Calculations on an MFM capacitor at V = 0 (film: Pca21 Hf0.5Zr0.5O2 (001), both electrodes: Mo (110)) (8 cation planes thick, ordered alloy, bcc Mo strained to fit the film, abrupt single-domain model, polarization counted from cubic fluorite, with 1/2 N added for each outermost cation at its top interface, polarized toward the top interface) with LDA on r2SCAN+rVV10 geometries (remark: the same calculation in HSE06 missed its lab check) yield an electron Schottky barrier height with polarization pointing away from the interface of 1.35 eV, an electron injection barrier at the electrode to which the polarization points of 1.30 eV, a hole Schottky barrier height with polarization pointing away from the interface of 2.65 eV and a Φ_p (P pointing toward the interface) of 2.70 eV. With LDA on r2SCAN+rVV10 geometries, we obtain for a shorted capacitor of polar (Pca21) Hf0.5Zr0.5O2 (001) between W(110) electrodes (6 cation planes thick, ordered alloy, bcc W strained to fit the film, abrupt single-domain model, polarization counted from cubic fluorite) (remark: the same calculation in HSE06 missed its lab check; the film is so thin that its interfaces distort its middle) an electron Schottky barrier height with polarization pointing away from the interface of 1.28 eV, an electron injection barrier at the electrode to which the polarization points of 1.50 eV, a hole Schottky barrier height with polarization pointing away from the interface of 2.75 eV and a Φ_p (P pointing toward the interface) of 2.53 eV. With PBEsol on r2SCAN+rVV10 geometries, we obtain for a shorted capacitor of polar (Pca21) ZrO2 (001) between Mo(110) electrodes (8 cation planes thick, bcc Mo strained to fit the film, abrupt single-domain model, polarization counted from cubic fluorite) (remark: the same calculation in HSE06 missed its lab check) an electron Schottky barrier height with polarization pointing away from the interface of 1.24 eV, an electron injection barrier at the electrode to which the polarization points of 1.06 eV, a hole Schottky barrier height with polarization pointing away from the interface of 2.60 eV and a Φ_p (P pointing toward the interface) of 2.79 eV. Calculations on a shorted capacitor of tetragonal (P4mm) BaTiO3 (001) between RuO2-ended SrRuO3(001) electrodes (17 cation planes thick, ending in BaO, at -1% biaxial strain, cubic perovskite SrRuO3 strained to fit the film, abrupt single-domain model) with LDA on r2SCAN+rVV10 geometries (remark: the same calculation in HSE06 missed its lab check; sensitive to spin; a band edge is near the Fermi level in r2SCAN+rVV10, so carriers may spill into the film) yield an electron Schottky barrier height with polarization pointing away from the interface of 0.82 eV, an electron injection barrier at the electrode to which the polarization points of -0.06 eV, a hole Schottky barrier height with polarization pointing away from the interface of 0.96 eV and a Φ_p (P pointing toward the interface) of 1.84 eV. Calculations on a short-circuited capacitor of tetragonal P4mm BaTiO3(001) with Ru-terminated RuAl(001) electrodes (17 cation planes thick, ending in TiO2, CsCl-type RuAl strained to fit the film, abrupt single-domain model) with RPBE on r2SCAN+rVV10 geometries (remark: the same calculation in HSE06 missed its lab check; the electrode is strained by up to 5.9%; carriers spilled into the film in r2SCAN+rVV10, so barriers and fields reflect a pinned band edge, not the interface) yield an electron Schottky barrier height with polarization pointing away from the interface of 0.49 eV, an electron injection barrier at the electrode to which the polarization points of -0.15 eV, a hole Schottky barrier height with polarization pointing away from the interface of 1.40 eV and a Φ_p (P pointing toward the interface) of 2.04 eV. With PBEsol with a finer k-mesh on r2SCAN+rVV10 geometries, we obtain for a wurtzite GaN(0001) capacitor with short-circuited Cr(110) electrodes (8 cation planes thick, bcc Cr strained to fit the film, single domain) (remark: the same calculation in HSE06 missed its lab check; an interface reacted; sensitive to spin; carriers spilled into the film in r2SCAN+rVV10, so barriers and fields reflect a pinned band edge, not the interface; in GaN, electron barriers came out too high and hole barriers too low) an electron Schottky barrier height with polarization pointing away from the interface of -0.27 eV, an electron injection barrier at the electrode to which the polarization points of 1.15 eV, a hole Schottky barrier height with polarization pointing away from the interface of 2.16 eV and a Φ_p (P pointing toward the interface) of 0.74 eV. Calculations on a wurtzite ZnO(0001) capacitor with short-circuited Rh(111) electrodes (8 cation planes thick, fcc Rh strained to fit the film, abrupt single-domain model) with HSE06 band edges on the r2SCAN+rVV10 line-up (remark: this method missed its lab check; carriers spilled into the film in r2SCAN+rVV10, so barriers and fields reflect a pinned band edge, not the interface) yield an electron Schottky barrier height with polarization pointing away from the interface of 0.09 eV, an electron injection barrier at the electrode to which the polarization points of 0.79 eV, a hole Schottky barrier height with polarization pointing away from the interface of 2.46 eV and a Φ_p (P pointing toward the interface) of 1.76 eV. Calculations on a shorted MIM structure of (001)-oriented P4mm BaTiO3 with (110)-oriented, oxygen-terminated RuO2 plates (11 cation planes thick, ending in BaO, rutile RuO2 strained to fit the film, single domain) with r2SCAN+rVV10 (remark: the same calculation in HSE06 missed its lab check; an interface reacted; sensitive to spin) yield an electron Schottky barrier height with polarization pointing away from the interface of 0.83 eV, an electron injection barrier at the electrode to which the polarization points of 0.79 eV, a hole Schottky barrier height with polarization pointing away from the interface of 1.38 eV and a Φ_p (P pointing toward the interface) of 1.41 eV.